Computed values

| Compound | Space group | Case | Method | Remark | Result |
|---|---|---|---|---|---|
| ZrIr2Co | P4/mmm | -3.6% biaxial strain in the (100) plane, other dimensions held | PBEsol | doubtful: the average over energy may be far from the value at the Fermi level itself, and can even change the other way | DOS within ~0.2 eV of E_F 0.788 states/eV per atom |
| PtNi2Si6 | #139 | - | MS2 | - | DOS within ~0.2 eV of E_F 0.286 states/eV per atom |
| LaAuAg | #107 | lattice parameters set to HfAuAg values | OFR2 | - | DOS within ~0.2 eV of E_F 0.399 states/eV per atom; average electron speed at the Fermi level 7.013 10⁵ m/s |
| NiIrCu6 | #123 | +2% (001) biaxial strain | PBEsol | - | DOS within ~0.2 eV of E_F 0.666 states/eV per atom; E(ε) − E(0) 1.411 meV per atom; mean biaxial stress (tension positive) 0.994 GPa |
| ZrHf2Al4 | #139 | lattice parameters set to ZrTa2Al4 values | r2SCAN | - | DOS within ~0.2 eV of E_F 0.541 states/eV per atom |
| RuNi3 | #221 | lattice parameters set to RuPd3 values | PBEsol+SOC | - | DOS within ~0.2 eV of E_F 1.471 states/eV per atom; maximum local spin moment 1.865 μB; maximum on-site orbital magnetic moment (absolute value) 0.100 μB |
| EuMnAlIn2 | #123 | - | optB86b-vdW+U | - | DOS within ~0.2 eV of E_F 0.406 states/eV per atom; spin polarisation in the vicinity of the Fermi level 24.42 %; maximum local spin moment 6.773 μB |
| Ti3Au5 | #123 | sheared by +2.25% between the [001] and [100] axes | r2SCAN | - | DOS within ~0.2 eV of E_F 0.596 states/eV per atom; spin polarisation in the vicinity of the Fermi level 24.30 %; maximum local spin moment 0.726 μB; E(ε) − E(0) 1.874 meV per atom; shearing stress (τ) 1.574 GPa |
| Co3Ag2Cu2 | Cm | at 15 GPa | MVS | - | DOS within ~0.2 eV of E_F 0.700 states/eV per atom; spin polarisation in the vicinity of the Fermi level -64.06 %; maximum local spin moment 1.866 μB |
| MgLaNi2Ga2 | #164 | under biaxial strain of +2.4% in the (0001) plane, other dimensions fixed | r2SCAN | - | DOS within ~0.2 eV of E_F 0.576 states/eV per atom; E(ε) − E(0) 13.70 meV per atom; mean biaxial stress (tension positive) 5.085 GPa |
| Pt3Ni2 | #2 | ferromagnetic (100) planes stacked antiferromagnetically | r2SCAN | - | DOS within ~0.2 eV of E_F 1.087 states/eV per atom; maximum local spin moment 0.946 μB; total energy minus that of the run with ferromagnetic starting moments 85.34 meV per Ni atom |
| VS2 | #164 | - | r2SCAN+rVV10 | - | DOS within ~0.2 eV of E_F 0.737 states/eV per atom; average electron speed at the Fermi level 3.063 10⁵ m/s |
| Fe2WCSn | P4/mmm | on the lattice of Fe2CrCSn | PBEsol | - | DOS within ~0.2 eV of E_F 0.733 states/eV per atom; spin polarisation in the vicinity of the Fermi level -12.44 %; G_H 141.5 GPa; E_VRH 369.4 GPa; C11 467.9 GPa; C12 177.5 GPa |
| Rh3Zn2 | R-3m | - | PBEsol | - | DOS within ~0.2 eV of E_F 1.009 states/eV per atom |
| PdNi4 | C2/m | - | BEEF-vdW | - | DOS within ~0.2 eV of E_F 1.630 states/eV per atom; spin polarisation in the vicinity of the Fermi level -81.39 %; maximum local spin moment 0.683 μB |
| ordered Mg0.25Zn0.75Pd | #123 | - | r2SCAN+rVV10 | - | DOS within ~0.2 eV of E_F 0.213 states/eV per atom |